According to DFT (r2SCAN), monoclinic potassium vanadium nitride (KVN2) (No. 15) has an E_form of -0.93 eV atom⁻¹.
According to DFT (r2SCAN), the (10-13) face of trigonal Zn-Al compound ZnAl2 (No. 164) has a work function Φ of 4.15 eV.
At the NEVPT2 level, Mg2Sn3O8 (R-3m) shows a Ni²⁺ ³T_2 absorption band energy of 1.25 eV, a Ni²⁺ ³A_2 → ³T_1(F) transition energy of 2.09 eV and a Ni(II) ³T1(P) d–d band energy of 3.64 eV.
At the r2SCAN+U level, cubic copper platinum tantalum oxide (Cu3Pt2Ta2O12) (No. 201) (remark: the magnetic order is undecided) shows a total magnetic moment per atom of 0.16 μB per atom.